Simulation summary

compound & system & functional & remark & log K$_{eq}$ at 25 °C \\
\hline
the aqueous equilibrium [Ti(OH)4(H2O)2] + C4H4O4 ⇌ [TiO(C4H2O4)(H2O)3] + 2 H2O & ligand, in any protonation state: maleate & ωB97M-V/C-PCM//B3LYP-D4 with no outer waters & not checked against measurements, and ωB97M-V/SMD's mean absolute error on binding constants is 8.1 log units & 5.0 \\